Simulation summary

At the DFT (LDA) level, a perovskite (SrZrO3)_8 cell with La occupying 1 and Li occupying 1 of the Sr positions (minimum-energy configuration among those sampled, fully optimized, Pm symmetry, a ≤ b ≤ c in pseudocubic notation, monodomain, clamped-cell response at 0 K) (remark: not checked against measurements; the cell is polar, so this may be a frozen ferroelectric's response) shows an effective k value along a over ±1 MV/cm of 35.1, an induced polarization P_ind (1 MV/cm, E ∥ a, stiffer sense) of 2.97 μC/cm2, a W_st (1 MV/cm, E ∥ a, stiffer sense) of 1.47 J/cm³, an induced polarization P_ind (1 MV/cm, E ∥ a, softer sense) of 3.07 μC/cm2 and an energy storage density (ESD) at 1 MV/cm in the softer of the ±a directions of 1.55 J/cm³.
According to r2SCAN+rVV10 with PBEsol's Born charges and ε∞, a perovskite (BaTiO3)_8 cell with In occupying 1 and Ta occupying 1 of the Ti positions (most stable configuration found, fully relaxed cell, monoclinic Cm, pseudocubic a ≤ b ≤ c, monodomain, constant strain, T = 0 K) (remark: this method missed its lab check; seems to include a switch that may be irreversible; the cell is polar, so this may be a frozen ferroelectric's response) has an effective k value along b over ±1 MV/cm of 120, an induced polarisation along the b axis at 1 MV/cm, in the stiffer sense of 4.43 μC/cm2, a W_st (1 MV/cm, E ∥ b, stiffer sense) of 2.08 J/cm³, a b-axis polarisation at 1 MV/cm relative to zero field (softer sense) of 16.60 μC/cm2 and a b-axis energy storage density (ESD) at 1 MV/cm in the softer sense of 5.32 J/cm³.
At the DFT (LDA) level, anatase TiO2:Gd,F (1 Gd replacing Ti, 1 F replacing O, 16-formula-unit cell) (most stable of the configurations tested, unstressed P1 structure, axes as in ideal anatase with a ≤ b, single-domain constant-strain values at 0 K) (remark: the same calculation in r2SCAN+rVV10 missed its lab check; functionals give different space groups; the cell is polar, so this may be a frozen ferroelectric's response) shows an effective k value along b over ±1 MV/cm of 75.6, an induced polarisation along the b axis at 1 MV/cm, in the stiffer sense of 5.62 μC/cm2, a W_st (1 MV/cm, E ∥ b, stiffer sense) of 2.56 J/cm³, a b-axis polarisation at 1 MV/cm relative to zero field (softer sense) of 7.59 μC/cm2 and a b-axis energy storage density (ESD) at 1 MV/cm in the softer sense of 2.63 J/cm³.
According to DFT-PBEsol, Cd-substituted rocksalt MgO (8 Cd_Mg per 16-f.u. cell) (1 SQS cell, unstressed, sp. gr. P1, a_pc ≤ b_pc ≤ c_pc, monodomain, 0 K, const. strain) (remark: not checked against measurements; the gap is narrow, which makes responses unsure; r2SCAN+rVV10 misses the rise in permittivity seen in real (Be,Mg)O films) has a differential permittivity along c averaged over fields from −1 to +1 MV/cm of 26.2, an induced polarization P_ind at E = 1 MV/cm (along c, stiffer polarity) of 2.20 μC/cm2, an energy-storage density W at E = 1 MV/cm (E ∥ c, stiffer polarity) of 1.09 J/cm³, a dielectric polarization induced by a c-axis bias of 1 MV/cm of the softer polarity of 2.26 μC/cm2 and an energy storage density at 1 MV/cm in the softer direction along the c axis of 1.13 J/cm³.
At the r2SCAN+rVV10 with PBEsol's Born charges and ε∞ level, rutile TiO2 with 2 Al for Ti and 1 Mo for Ti in 8 formula units (lowest arrangement found, stress-free, space group Imm2, the ideal rutile cell's axes a ≤ b, single domain at 0 K and fixed strain) (remark: this method missed its lab check; another form of the cell is lower in this method; functionals give different space groups; the cell is polar, so this may be a frozen ferroelectric's response; undoped rutile TiO2 comes out much too soft) shows an effective k value along b over ±1 MV/cm of 86.0, an induced polarisation along the b axis at 1 MV/cm, in the stiffer sense of 7.35 μC/cm2, a W_st (1 MV/cm, E ∥ b, stiffer sense) of 3.41 J/cm³, a b-axis polarisation at 1 MV/cm relative to zero field (softer sense) of 7.70 μC/cm2 and a b-axis energy storage density (ESD) at 1 MV/cm in the softer sense of 3.62 J/cm³.
According to DFT (LDA), a periodic stack of TiO2 and ZrO2 (100) layers sharing one rutile lattice (alternating 7 and 1 cation planes, relaxed to zero stress, space group P2/m, ideal rutile axes, single-domain response at constant strain and 0 K) (remark: the same calculation in r2SCAN+rVV10 missed its lab check; the rutile cell can't hold a distortion that may lower it; functionals disagree on whether it's polar; undoped rutile TiO2 comes out much too soft) has a secant permittivity along the layer normal between ±1 MV/cm of 134, an out-of-plane polarisation induced by a field of 1 MV/cm of 11.76 μC/cm2 and an energy storage density at 1 MV/cm perpendicular to the layers of 5.80 J/cm³.
At the r2SCAN+rVV10 with PBEsol's Born charges and ε∞ level, (Sc, Mo) co-doped rutile TiO2 with 2 Sc and 1 Mo on Ti sites in 16 formula units (most favourable arrangement found, vanishing stress tensor, Fmm2, reference rutile axes a ≤ b, single domain at 0 K, mechanically clamped) (remark: this method missed its lab check; the rutile cell can't hold a distortion that may lower it; functionals give different space groups; the cell is polar, so this may be a frozen ferroelectric's response; undoped rutile TiO2 comes out much too soft) shows a differential permittivity along c averaged over fields from −1 to +1 MV/cm of 262, an induced polarization ΔP_c (E ∥ c, 1 MV/cm) of 23.10 μC/cm2 and an energy storage density at 1 MV/cm along c of 8.58 J/cm³.
At the DFT (LDA) level, RbTaO3 perovskite (stress-free, space group Pm-3m, pseudocubic axes a ≤ b ≤ c, single domain at 0 K and fixed strain) (remark: the same calculation in r2SCAN+rVV10 missed its lab check; functionals disagree on whether it's polar; the soft mode is very sensitive to the pseudopotentials) shows an effective k value along b over ±1 MV/cm of 171, an induced polarization ΔP along b at E = 1 MV/cm of 15.03 μC/cm2 and an ESD at 1 MV/cm along b of 4.30 J/cm³.
According to DFT (LDA), SrZrO3 in the perovskite structure with 1 vacant Zr site and 2 vacant O sites for every 8 formula units (minimum-energy configuration among those sampled, fully optimized, P1 symmetry, a ≤ b ≤ c in pseudocubic notation, monodomain, clamped-cell response at 0 K) (remark: not checked against measurements; the perovskite cell is partly reconstructed) has a differential permittivity along c averaged over fields from −1 to +1 MV/cm of 22.2, an induced polarization P_ind at E = 1 MV/cm (along c, stiffer polarity) of 1.87 μC/cm2, an energy-storage density W at E = 1 MV/cm (E ∥ c, stiffer polarity) of 0.94 J/cm³, a dielectric polarization induced by a c-axis bias of 1 MV/cm of the softer polarity of 1.88 μC/cm2 and an energy storage density at 1 MV/cm in the softer direction along the c axis of 0.94 J/cm³.
According to DFT-PBEsol, TiO2:Bi,H (rutile, 1 Bi_Ti + 1 H_i in 16 f.u.) (lowest-energy configuration found, relaxed to zero stress, space group P1, ideal rutile axes with a ≤ b, single domain at 0 K and constant strain) (remark: the same calculation in r2SCAN+rVV10 missed its lab check; the rutile cell can't hold a distortion that may lower it; functionals disagree on how polar it is; the cell is polar, so this may be a frozen ferroelectric's response; undoped rutile TiO2 comes out much too soft) has a differential permittivity along c averaged over fields from −1 to +1 MV/cm of 355, an induced polarization P_ind at E = 1 MV/cm (along c, stiffer polarity) of 22.75 μC/cm2, an energy-storage density W at E = 1 MV/cm (E ∥ c, stiffer polarity) of 8.17 J/cm³, a dielectric polarization induced by a c-axis bias of 1 MV/cm of the softer polarity of 39.99 μC/cm2 and an energy storage density at 1 MV/cm in the softer direction along the c axis of 14.17 J/cm³.
According to DFT-PBEsol, a (110)-stacked superlattice of perovskite-structured SrTiO3 and CaTiO3 (3 and 1 cation planes in turn, stress-free, space group Pnc2, pseudocubic axes a ≤ b, single domain at 0 K and fixed strain) (remark: the same calculation in r2SCAN+rVV10 missed its lab check; the cell is polar, so this may be a frozen ferroelectric's response; omits the quantum motion that keeps real SrTiO3 non-polar) has a secant permittivity along the layer normal between ±1 MV/cm of 229, an out-of-plane polarisation induced by a field of 1 MV/cm of 20.16 μC/cm2 and an energy storage density at 1 MV/cm perpendicular to the layers of 7.12 J/cm³.
At the r2SCAN+rVV10 with PBEsol's Born charges and ε∞ level, (Dy, H) co-doped anatase TiO2 (1 Dy_Ti + 1 H_i in 16 f.u.) (most stable ordering found, relaxed to zero stress, space group Pm, a ≤ b in the parent anatase cell, single domain at 0 K, clamped lattice) (remark: this method missed its lab check; functionals disagree on whether it's polar) shows an effective k value along a over ±1 MV/cm of 53.6, an induced polarization P_ind (1 MV/cm, E ∥ a) of 4.66 μC/cm2 and an energy storage density (ESD) for a field of 1 MV/cm parallel to a of 2.31 J/cm³.
According to DFT-PBEsol, anatase TiO2 with 1 Zn for Ti and 2 Ta for Ti in 16 formula units (lowest arrangement found, stress-free, space group P-4m2, the ideal anatase cell's axes a ≤ b, single domain at 0 K and fixed strain) (remark: the same calculation in r2SCAN+rVV10 missed its lab check) has an effective k value along b over ±1 MV/cm of 60.8, an induced polarization ΔP along b at E = 1 MV/cm of 5.29 μC/cm2 and an ESD at 1 MV/cm along b of 2.61 J/cm³.